Formula & Space group & System & Theory & Remark & Lowest optical phonon frequency at Γ (imaginary shown as negative) [cm^-1] \\
\hline
ScSiSe3 & P-31m & - & DFT (LDA) & - & 75.31 \\
TiCoNi$_2$ & P4/mmm, #123 & - & SevenNet-0 (machine-learned potential) & - & 146.2 \\
Ta$_6$NiAs$_2$ & P$\bar{6}$2m, #189 & - & SevenNet-l3i5 (machine-learned potential) & - & 60.05 \\
Cu$_2$MnGeS$_4$ & I$\bar{4}$2m, #121 & - & PET-OMat-S (machine-learned potential) & - & 75.83 \\
RbNa$_2$Bi & Pmmn, #59 & - & MACE-MPA-0 (machine-learned potential) & - & 45.06 \\
C$_{10}$H$_{20}$MgO$_{12}$ & P$\bar{1}$, #2 & under 1 GPa & r2SCAN+D3(BJ) & - & 67.49 \\
CsSrH3 & Pm-3m & +2% uniaxial strain along [001] & PET-OMat-S (machine-learned potential) & - & 53.68 \\
C$_{17}$H$_{22}$B$_{10}$ & P$\bar{1}$, #2 & under 1.5 GPa & r2SCAN+D3(BJ) & - & 55.19 \\
Zr$_2$PdCu$_3$Al$_2$ & P3m1, #156 & - & MACE-MPA-0 (machine-learned potential) & - & 95.69 \\
Ir$_2$BC$_3$ & Fmm2, #42 & - & DFT-PBEsol & doubtful & 61.90 \\
trigonal selenium & P3$_1$21, #152 & uniaxially strained by +4.5% along [11$\bar{2}$0], zero transverse strain & MACE-MPA-0+D3(BJ) (machine-learned potential) & - & 74.32 \\
PbSiO$_4$ & F$\bar{4}$3m, #216 & - & SevenNet-l3i5 (machine-learned potential) & - & -154.7 \\
D022 niobium trialuminide & I4/mmm, #139 & - & DFT-PBEsol & - & 174.4 \\
Ir$_4$Au$_5$ & I4/mmm, #139 & - & PET-OMat-S (machine-learned potential) & - & -58.05 \\
Si$_4$Ge$_3$Sn & Pmm2, #25 & under biaxial strain of +1.5% in the (010) plane & DFT-r2SCAN & - & 79.27 \\
V$_2$Co$_3$Pt & C2, #5 & - & PET-OMat-S (machine-learned potential) & - & 85.55 \\